[vdW-DF-cx] hexagonal MgSc₂B₆(10-10) surface in P6/mmm, film 14.0 angstroms in thickness: calculated band gap = 0.00 eV
[rMS-RPBEl] cubic ScTiIrNi(110) surface in F-43m, film 4.4 angstroms in thickness: density of states within about 0.2 eV of the Fermi level = 0.945 states/eV per atom
[hybrid DFT (HSE06)] trigonal MgZn₅Se₄Te₂(10-10) surface in P31m, film 18.5 angstroms in thickness: calculated band gap = 2.60 eV
[DFT-PBEsol] tetragonal Ag₂CuPS₄(100) surface in I-4, film 11.1 angstroms in thickness: electron affinity = 4.20 eV
[PET-OMAD-S (machine-learned potential)] BaSr2Zn in P4mm: lowest optical phonon at the zone centre (negative if imaginary) = 49.01 cm⁻¹
[DFT (r2SCAN)] YSc₂Cu, slab model of the (110) surface, thickness: approx. 8 Å, indexing: ordered cell: density of states within about 0.2 eV of the Fermi level = 1.240 states/eV per atom
[DFT (r2SCAN)] tetragonal Sr₂ZrTiO₆ in I4/m: calculated smallest direct gap = 3.126 eV
[DFT-PBEsol] L12 YbTl₃(111) surface, film 10.9 angstroms in thickness: surface energy = 0.55 J/m2
[hybrid DFT (HSE06)] Sr4Mg3Al in P4/mmm, (110) surface, 14.3 Å film: calculated band gap = 0.00 eV
[DFT (r2SCAN)] monoclinic PdAu₃Cu₂Sn₈ in Pm: density = 9.476 g/cm³, mean distance to the nearest neighbour = 2.691 Å, lattice constant c = 9.494 Å, β of the conventional cell = 105.2 °, mean distance from Pd to its 8 nearest neighbours = 2.772 Å, mean distance from Au to its 8 nearest neighbours = 2.844 Å
[TPSS] monoclinic CsAuTe₂Se(110) surface in C2/c, film 11.6 angstroms in thickness: electron affinity = 3.42 eV
[DFT (r2SCAN)] monoclinic Zr₂AuAl₂ in C2/m, Pd(Au) center, dopant: Pd, 8.33%: density of states within about 0.4 eV of the Fermi level = 0.578 states/eV per atom
[OFR2] Bi3SeS3 in P21/m, Sb substituting for Se, 1 in 4: density of states within about 0.4 eV of the Fermi level = 0.300 states/eV per atom
[r2SCAN+rVV10] L12 Pt₃Al(311) surface, film 4.7 angstroms in thickness: density of states within about 0.2 eV of the Fermi level = 0.572 states/eV per atom
[DFT-PBEsol] V6CuP in P3: volume = 12.3 Å³/atom
[r2SCAN-L] tetragonal SrNiGe₃ in I4mm, Fe(Ni) center, 1 out of 5: density of states within about 0.4 eV of the Fermi level = 0.388 states/eV per atom
[DD-r2SCANH] monoclinic CaWO₄ in P2/c, neutral Arᵢ center, 24-atom supercell: calculated widest gap near the Fermi level = 5.618 eV, calculated gap between filled and empty levels = 5.618 eV
[hybrid DFT (HSE06)] triclinic Cs₂AuCuTeSe in P1: bulk modulus = 12 GPa
[vdW-DF-cx] tetragonal Ca₂TaIr₄Si₃ in P-4m2, neutral Si(Ir) center (site 1 of 3), 30-atom supercell, elemental reference states (remark: doubtful: it includes the strain energy of another functional's geometry): formation energy = 1.82 eV
[SOGGA11] triclinic Hf₂S₂SeTe in P1, N(S) center (site 2 of 4), 1 out of 8 (remark: doubtful: it includes the strain energy of another functional's geometry): substitution energy = 1.86 eV
[DD-RSH-CAM] wolframite-type MgMoO₄ in P2/c, Sn(Mg) center, 1 out of 4 (remark: doubtful: the k-mesh, or the interpolation on it, may be too coarse): calculated gap between filled and empty levels = 0.416 eV
[GW (G₀W₀@PBEsol)] monoclinic Ge₇S₃Se₂Te₂ in Cm: calculated widest gap near the Fermi level = 0.244 eV, calculated gap between filled and empty levels = 0.244 eV
[vdW-DF3-opt1] tetragonal BaCaSb(100) surface in P4/nmm, film 4.9 angstroms in thickness: work function = 2.53 eV
[DFT (LDA)] tetragonal YScAgCu in P4mm: density of states within about 0.2 eV of the Fermi level = 0.762 states/eV per atom, mean Fermi velocity = 3.622 10⁵ m/s
[DFT (r2SCAN)] cubic Cs₂CdNiF₆ in Fm-3m, neutral V(Cs) center, 30-atom supercell (remark: not the ground state): net spin moment of the cell = 7 μB, largest spin moment on one atom = 1.988 μB
[r2SCAN+rVV10] rhombohedral Sb in R-3m, Ni(Sb) center, 1 out of 32: substitution energy = 1.21 eV
[hybrid DFT (HSE06)] rhombohedral Al₅As₂Sb₃(11-20) surface in R3m, film 4.2 angstroms in thickness: calculated band gap = 2.22 eV
[DFT-PBEsol] tetragonal HfTi₄C₅(110) surface in I4/mmm, film 4.4 angstroms in thickness: work function = 3.78 eV
[DFT (LDA)] 2H-GaP, Nb(Ga) center, 1 out of 18: net spin moment of the cell = 2 μB, largest spin moment on one atom = 1.045 μB
[OFR2] cubic YSc₇ in Fm-3m, neutral V(Y) center, 32-atom supercell: density of states within about 0.4 eV of the Fermi level = 1.937 states/eV per atom
[DFT (r2SCAN)] monoclinic In₃Ga₅C₆ in Pm: volume = 14.5 Å³/atom
[DFT (r2SCAN)] rhombohedral CsInBr₃ in R-3, Cd(In) center (site 1 of 2), 1 out of 6: substitution energy = 0.14 eV